DFT results

Within r²SCAN, tetragonal HfTi3Cu2 (P4mm) is found to have a volume of 16.0 Å³/atom.